{"formula": "Pd2ScCd2", "sg": "C2/m", "xc": "r2SCAN meta-GGA", "ρ [g/cc]": 8.966, "average nearest-neighbor distance [angstrom]": 2.779, "lattice parameter along the a axis [angstrom]": 7.797, "length of lattice vector b [angstrom]": 4.704, "c [angstrom]": 5.400, "β (conventional cell) [degrees]": 115.5}
{"formula": "ZrTaP", "sg": "P-62m", "xc": "MACE-MPA-0 (machine-learned potential)", "remark": "without LO-TO splitting", "highest Γ-point phonon frequency [cm⁻¹]": 391}